Simulation summary

4-atom molybdenum cluster supported on bare β-Mo2N(001), most stable cluster geometry obtained, surface reaction not included by r²SCAN+rVV10 (remark: this method missed its lab check; the slab's magnetism may be an artefact) → binding energy per atom against isolated adatoms (positive if bound) 0.91 eV, energy per atom relative to the bulk metal 1.47 eV, binding energy per atom against free atoms (positive if bound) 4.52 eV
6-atom Ir cluster on a free-standing MoS2 monolayer with 1/16 of the top-layer S atoms removed, most stable cluster geometry obtained, surface reaction not included by rev-vdW-DF2 (remark: the same calculation in r2SCAN+rVV10 missed its lab check; each separated part has a vacancy of its own) → binding energy per atom against isolated adatoms (positive if bound) -0.13 eV, energy to split into adsorbed clusters of 4 and 2 atoms -0.48 eV, energy to split into adsorbed clusters of 3 and 3 atoms -0.24 eV